DFT results

compound  space group  system  functional  work function [eV]
NbPRu  Pnma  (0 0 1) surface plane, 10.7 Å film  DFT (PBEsol)  4.05
Au4Ga2In  -  (10-11)-oriented slab, about 11 Å thick (on the ordered crystal's own axes)  HSE06 hybrid DFT  4.43
HfPdCuSi2  I-4m2  (100) surface, 3.8 Å film  r2SCAN+D3(BJ)-ATM+SOC  4.26
CaGa2La2Ni4  C2/m  (0 1 0) surface plane, 6.2 Å film  DFT (PBEsol)  3.16